Sr6N3Cl2F in P-3m1 by DFT-r2SCAN -> electron mass (in the ab plane) 0.47 m_e, electron mass (along c) 0.77 m_e
Cs2KCa2Br7 in I4/mmm by r²SCAN+rVV10 -> energy above hull 43 meV/atom, cohesive energy 3.61 eV/atom, density 3.44 g/cm³
ZnBeS2 in Pna21 by DFT-r2SCAN -> mean Bader charge (Zn) 0.96 e, mean Bader charge (Be) 1.68 e, mean Bader charge (S) -1.32 e
FrH4I3 in C2/m by r²SCAN+rVV10 -> hole mass (at 18° from [101]) 0.66 m_e, hole mass (along b) 2.2 m_e, hole mass (at 25° from c) 12 m_e
NbCo4Ru in F-43m by DFT-r2SCAN -> formation energy -0.09 eV/atom
Sr4MoO6 in C2/c by r²SCAN+U shifted to the HSE06 gap -> refractive index at 589 nm (along b) 1.96, refractive index at 589 nm (at 13° from c) 2.02, refractive index at 589 nm (at 14° from a) 2.16
C9H6N3O7Tb in P-1 by r²SCAN+rVV10 -> mean electron effective mass 6.30 m_e
CeCu2Si2 in I4/mmm by DFT-r2SCAN -> reflectance (450 nm) 49 %, reflectance (550 nm) 51 %, reflectance (633 nm) 54 %, reflectance (650 nm) 54 %
La2CuZn7 in P-4m2 by DFT-r2SCAN -> colour CIELAB (L*) 82, colour CIELAB (a*) 1, colour CIELAB (b*) 1, colour CIELAB (C*) 1
Ba7Pd4Au in Cm by DFT-r2SCAN -> states at Fermi level with spin-orbit coupling 0.54 per eV per atom
KLi6WO6 in R-3m by r²SCAN+U -> formation energy -2.15 eV/atom
Mn2Pt9Sn in P4/mmm by DFT-r2SCAN -> electrons per atom (filled shells, Mn 3d) 5.5, band centre from the Fermi level (filled shells, Mn 3d) -2.89 eV, electrons per atom (filled shells, Pt 5d) 9.0, band centre from the Fermi level (filled shells, Pt 5d) -3.43 eV, electrons per atom (filled shells, Sn 5s) 1.4, band centre from the Fermi level (filled shells, Sn 5s) -8.19 eV
stumpflite (PtSb) by DFT-r2SCAN -> field gradient Vzz (Sb) 1.41 ×10²¹ V/m², field gradient's asymmetry (Sb) 0.00, quadrupole coupling size (Sb) 18.5 MHz, highest NQR line (Sb) 5.55 MHz
ZrTi2Al2 in P4/mbm by DFT-r2SCAN -> mean Bader basin volume (Zr) 19.8 Å³, mean Bader basin volume (Ti) 13.7 Å³, mean Bader basin volume (Al) 21.4 Å³
Ta8W2Ru in C2/m by DFT-r2SCAN -> elastic constant (C11) 361 GPa, elastic constant (C12) 174 GPa, elastic constant (C13) 174 GPa, elastic constant (C22) 317 GPa, elastic constant (C23) 197 GPa, elastic constant (C33) 329 GPa
CsTlThCl6 in P-31c by r²SCAN+rVV10 -> formation energy -2.21 eV/atom